Simulation summary

| Crystal | Space group | Case | experiment | Theory | Remark | Result |
|---|---|---|---|---|---|---|
| Pd2NiB3 | Cmcm | +3% uniaxial strain along [010] | - | PBEsol | - | cell volume per atom 9.5 Å³/atom |
| tetragonal ordered Ge0.8Sn0.2 | No. 119 | - | - | MS2 | - | cell volume per atom 25.2 Å³/atom |
| ZrSSe | - | nanosheet | - | PBEsol | doubtful | E_vac − E_VBM 5.75 eV |
| monoclinic SnGe6Pb | No. 6 | +2% biaxial strain in the (100) plane, other dimensions held | - | PBE | - | calculated band gap E_g 0.00 eV |
| trigonal SnSi5C6 | No. 156 | -4.5% uniaxial strain along [0001], other dimensions held | - | PBEsol | - | calculated minimum vertical band gap 2.215 eV |
| rhombohedral PbB2SiO6 | No. 148 | - | - | MACE-MPA-0 (machine-learned potential) | without LO-TO splitting | highest-frequency Γ mode without LO–TO splitting 1196 cm^-1 |
| monoclinic AlGaIn3As5 | No. 8 | - | - | PBE | - | cell volume per atom 27.1 Å³/atom |
| α-Ta2C | P-3m1 | +1.2% biaxial strain in the (0001) plane | unstrained Ta2C (P-3m1): density = 15.1 g/cm³ (298 K); unstrained Ta2C (hcp, P-3m1): a = 3.105, c = 4.944 Å | PBEsol | - | lattice parameter along the a axis 3.134 Å; c 4.891 Å; D_calc 14.92 g/cm³; mean NN distance 2.191 Å; shortest C–neighbor distance in the first coordination shell 2.191 Å; longest center-to-vertex distance in the C coordination polyhedron 2.191 Å |